Computed values

HSE06-D3(BJ)//r²SCAN+rVV10 with a ωB97M-V cluster correction run on OH-terminated α-quartz SiO2(0001) (geminal silanols, 9.7 OH/nm²), etch step (*O)SiF3 + CH3F(g) → *OCH3 + SiF4(g) (CH3F breaking the last Si-O back bond; once the site has reacted with 1 HF), supercell cross-section 1.44 nm² (remark: r2SCAN+rVV10 missed its lab check on barriers; other bonds change too) finished: ΔE‡ relative to the adsorbed reactants = 4.21 eV, transition-state energy relative to the separated reactants = 3.85 eV, energy barrier for the back reaction from the adsorbed product complex = 3.71 eV
HSE06-D3(BJ)//r²SCAN+rVV10 with a CCSD(T) cluster correction run on Ge(111), with one H on each top Ge atom, etch step (*Ge)GeH2(OH) + H2O(g) → *GeH + GeH2(OH)2(g) (H2O breaking the last Ge-Ge back bond), 1.25 nm² cell (remark: r2SCAN+rVV10 missed its lab check on barriers) finished: ΔE‡ relative to the adsorbed reactants = 1.75 eV, transition-state energy relative to the separated reactants = 1.47 eV, energy barrier for the back reaction from the adsorbed product complex = 1.35 eV